Calculated properties

r2SCAN on HSE06 geometries predicts that the sulfur–tungsten complex (S_O–W_Hf) in m-HfO2 (charge +1, spin 1/2, on the O site with 4 Hf at a mean 2.20 Å, about C1 symmetry, nucleus: O with 1 W at 1.86 Å and 2 Hf at 2.12 to 2.21 Å, 1.86 Å from the atom with the most spin) (remark: in a test radical the isotropic part was over 25% off the all-electron value) has an isotropic hyperfine interaction with the oxygen-17 nucleus of -1.55 MHz and an axial component of the ¹⁷O hyperfine tensor, (A∥ − A_iso)/2 of -7.00 MHz.